DFT results

We ran r²SCAN ΔSCF on HSE06 geometries on a Zr atom (bonded to 6 O at 2.02 to 2.33 Å; 2.3 Å from the defect's centre; 1.5 Å into the orthorhombic Hf0.5Zr0.5O2 from the interface) at an O vacancy (charge 0; 0.4 Å into the orthorhombic Hf0.5Zr0.5O2 from the interface) in a stack of orthorhombic Hf0.5Zr0.5O2(100) on amorphous SiO2 (remark: atoms' shifts narrowly missed their lab check; one small model of the interface; the alloy is an ordered stand-in) and found that its Zr 3d core-level shift relative to the same atom in the defect-free structure is -0.19 eV.